First-principles data

formula  space group  theory  result
Ti8Mo2Mn  C2/m  r²SCAN  ρλ figure of merit along the worst transport axis 24.7 ×10⁻¹⁶ Ω m²
Ca6PdAu5  Cmmm, #65  r²SCAN  ρλ figure of merit along the worst transport axis 10.7 ×10⁻¹⁶ Ω m²
CaRh6Ge3Sb  P-6m2, #187  r²SCAN  ρλ figure of merit along the worst transport axis 24.2 ×10⁻¹⁶ Ω m²
NiV2Te5  Cmcm, #63  r2SCAN+rVV10  ρλ figure of merit along the worst transport axis 72.7 ×10⁻¹⁶ Ω m²
Hf3Ti4TaN8  R-3m, #166  r²SCAN  ρλ figure of merit along the worst transport axis 7.56 ×10⁻¹⁶ Ω m²
Bi2Cu2ScO4Te2  I4/mmm, #139  r2SCAN+rVV10  ρλ figure of merit along the worst transport axis 489 ×10⁻¹⁶ Ω m²
KLi6RhO6  R-3m, #166  r²SCAN  ρλ figure of merit along the worst transport axis 116 ×10⁻¹⁶ Ω m²; spin polarisation of the current -100 %
CrMo2S4  C2/c, #15  r²SCAN  ρλ figure of merit along the worst transport axis 445 ×10⁻¹⁶ Ω m²
AuIn3Sn2S8  R3m, #160  r²SCAN  ρλ figure of merit along the worst transport axis 915 ×10⁻¹⁶ Ω m²
Sr3Y4Te8  C2/m  r2SCAN+rVV10  ρλ figure of merit along the worst transport axis 40.0 ×10⁻¹⁶ Ω m²
MgIn2Sn6  C2/m, #12  r²SCAN  ρλ figure of merit along the worst transport axis 340 ×10⁻¹⁶ Ω m²
Pd7ZnSb2  I4/mmm, #139  r²SCAN  ρλ figure of merit along the worst transport axis 17.0 ×10⁻¹⁶ Ω m²